SiOC(CF3)(CHC(CF3)(O))* → hfac* + Si* on the Rh(100) surface, hfac: hexafluoroacetylacetonate / r2SCAN+rVV10//rev-vdW-DF2 (remark: the same calculation in rev-vdW-DF2 missed its lab check; the barrier may be too low, as DFT didn't follow the whole path) / activation barrier from the adsorbed reactant: 0.58 eV
O interstitial near the Si(001) interface with Al2O3, 1.9 Å from interface 2 into the Si, lower (001) Si face in contact with Al2O3, 2×Si bonds for Q = 0, 2×Si bonds for Q = -2 / r2SCAN (remark: one site in one model; shallow levels aren't counted) / stable charge across the gap of Si: 0.00 e
AlN(10-10), with one OH on each top Al and one H on each top N, band of the bend of OH bonded to Al (2 modes per cell) at the reacting site after the step O-H* + HfCl4 → O-HfCl3* + HCl, 0.9 nm² cell / r2SCAN+rVV10 (remark: the product may have lower forms) / harmonic wavenumber (intensity-weighted mean): 691 cm-1
4H-silicon carbide (P63mc, #186), C(Si)-Mg(Si), most stable configuration of each charge state / HSE06 (remark: not checked against measurements) / lowest principal value of the elastic dipole (positive if it expands the crystal) (charge -1, Fermi level at the valence band top): -7.2 eV / middle principal value of the elastic dipole (positive if it expands the crystal) (charge -1, Fermi level at the valence band top): -2.5 eV / highest principal value of the elastic dipole (positive if it expands the crystal) (charge -1, Fermi level at the valence band top): -1.1 eV
uncovered (0001) face of cobalt, surface Co atom (bonded to 9 Co, and to O of the adsorbate; 0.1 Å above the adsorbate-free surface's top heavy atom; one of 2 alike) beside the adsorbed product of the step OMe* → O* + CH3* (earlier: OMe is adsorbed alone), coverage 1.19 × 10¹⁴ cm⁻² / RPBE ΔSCF on r2SCAN+rVV10 geometries (remark: its calibration, in a metal, may not carry over; the product may have lower forms; about the mean of a spin-split line) / core-level Co 2p3/2 binding energy (from the Fermi level, calibrated to one measured line): 778.35 eV
Si(100)-(2×1) with the dangling bond of every dimer atom saturated by one Cl, C atom (bonded to 3 H and Al; one of 2 alike) of intact adsorbed AlHMe2, coverage 0.85 × 10¹⁴ cm⁻² / PBEsol ΔSCF on r2SCAN+rVV10 geometries (remark: not checked against measurements; at best metastable, as a reacted form is lower) / core-level C 1s binding-energy shift (relative to C bonded to 3 H and Al in gaseous AlHMe2): -1.57 eV
amorphous In-Ga-Zn oxide (In:Ga:Zn = 3:1:1), O atom (neighbours Ga at 1.82 Å (which has 4 O), Ga at 2.04 Å (6 O), In at 2.17 Å (4 O); 4.14 Å from the defect) at an O vacancy holding one H (charge 0; as H on metal; the missing O was bonded to 2 In and 2 Zn; nearest metals Zn at 1.9 Å, In at 2.3 Å, In at 2.3 Å, Zn at 2.5 Å and Zn at 3.1 Å) / HSE06 on r2SCAN geometries (remark: not checked against measurements; a learned potential made the glass; it may ionize in a larger cell; this form is never the stable one in HSE06) / isotropic ¹⁷O hyperfine coupling: -93.0 MHz / principal ¹⁷O hyperfine value (smallest in size): -80.0 MHz / principal ¹⁷O hyperfine value (middle in size): -81.0 MHz / principal ¹⁷O hyperfine value (largest in size): -116 MHz
Cl elimination from adsorbed cyclo[CH(SiCl)CHCHCHCH] to adsorbed cyclo[CH(Si)CHCHCHCH] plus adsorbed Cl on the Si-terminated Mo5Si3(110) surface / rev-vdW-DF2 (remark: not checked against measurements) / reaction energy (each species adsorbed separately): -0.28 eV
ferroelectric orthorhombic (Pca2_1) Hf0.5Zr0.5O2(111) sandwiched between short-circuited Pt(111) electrodes, 6 cation planes thick, ordered alloy, fcc Pt strained to fit the film, abrupt single-domain model, polarization counted from cubic fluorite, with 1/2 O removed for each outermost cation at its top interface, at the top electrode / r2SCAN+rVV10 (remark: this method missed its lab check; an electrode reconstructed; includes any change in the interface's bonding) / change in the electron barrier on polarization switching (pointing away from the electrode minus toward it): -0.06 eV / effective screening length: -0.008 Å
ZrO2/SiO2 on Si(001), Si atom (bonded to 4 Si at 2.37 to 2.40 Å; 6.7 Å from the defect's centre; 1.6 Å into the Si from the Si/SiO2 interface at the channel's upper face) at interstitial H (charge -1; 2.7 Å into the amorphous SiO2 from the SiO2/ZrO2 interface nearest the channel's upper face) in a stack / HSE06 ΔSCF (remark: atoms' shifts narrowly missed their lab check; one small model of the interface; the frozen core made Si's shifts 12% too large in test molecules) / core-level Si 2p binding-energy shift (relative to the mean line inside the Si without the defect): -0.09 eV
aqueous conversion of [Fe(C9H6NO)(H2O)4]²⁺ (octahedral, sextet, ligand bound by 1 phenolic O and 1 ring N) to [Fe(C9H7NO)(OH)(H2O)4]²⁺ (octahedral, sextet, ligand bound by 1 phenolic O, protonated at ring N), balanced by liquid water; ligand, in any protonation state: 8-hydroxyquinolinate / LC-ωPBE-D3(BJ)/SMD//B3LYP-D4 with no outer waters (remark: not checked against measurements; a ligand is largely a radical, so the oxidation state is only formal) / standard Gibbs energy change at 25 °C: 24.2 kJ/mol
amorphous In-Ga-Zn-O (In:Ga:Zn = 1:1:2), O atom (bonded to 1 In, 1 Ga and 1 Zn; 2.66 Å from the defect) at an O vacancy with one H 4.3 Å away (charge -1; as H on metal; the missing O was bonded to 2 In and 2 Zn; the metals nearest to the vacant site are In at 1.7 Å, Zn at 1.9 Å, Zn at 2.0 Å, Zn at 2.6 Å and Zn at 3.3 Å) / r2SCAN (remark: such values missed their lab check; a learned potential made the glass; it may ionize in a larger cell; metals trap two of the electrons, and in HSE06 such forms are almost never as stable as charge +1; includes a lasting rearrangement of the glass) / quadrupole coupling C_Q of ¹⁷O: 4.82 MHz / field-gradient asymmetry η: 0.18